DFT results

| compound | space group | functional | remark | highest optical phonon frequency at Γ [1/cm] |
|---|---|---|---|---|
| Ru4RhAl5 | P4/m | DFT (PBEsol) | without LO-TO splitting | 357 |